cubic In2MnMgF6 (Fm-3m, #225) | PBEsol | net magnetic moment μ 0.50 Bohr magnetons per atom
trigonal scandium(III) sulfide (P-3m1, #164) | PBEsol on HSE06 bands + SOC | direction-averaged μ_e at 300 K 50.61 cm²/Vs | mobility of electrons within the basal plane at T = 300 K 51.62 cm²/Vs | mobility of electrons parallel to the c axis at T = 300 K 48.59 cm²/Vs | hole mobility μ_h at 300 K (averaged over directions) 26.66 cm²/Vs | hole mobility perpendicular to the c axis at 300 K 17.31 cm²/Vs | hole drift mobility μ_p (∥ c, T = 300 K) 45.38 cm²/Vs
V2Pb (I4/mmm) | HSE06 | average volume per atom 16.3 A^3/atom
monoclinic Cu4SnPbS6 (Cm, #8) | r2SCAN | theoretical band gap E_g 0.00 eV
tetragonal Mg3NbIr4 (P4/mmm, #123) | PBEsol | average DOS within approximately ±0.2 eV of the Fermi level 0.223 states/eV per atom | VRH shear modulus G 95.92 GPa | VRH Young's modulus 245.8 GPa | c11 338.2 GPa | c12 92.69 GPa | c13 141.2 GPa
tetragonal TiCuGeSi (P4/nmm, #129) | MS-B86bl | average volume per atom 14.3 A^3/atom
NiGa2Al6 (P-62m) | PBEsol | bulk modulus K 89 GPa
orthorhombic CdBe3S3Se (Pmm2, #25), -1.5% uniaxial deformation along [100] | MACE-MPA-0 (machine-learned potential) (remark: without LO-TO splitting) | ω_max(Γ) 578 cm-1